Simulation summary

[r²SCAN+rVV10] In2 Na2 Se1 Te3 in C2, no. 5: hull distance = 29 meV per atom, E_coh per atom = 2.99 eV atom⁻¹, density = 4.38 g/cc, spin-orbit-corrected formation energy per atom = -0.767 eV atom⁻¹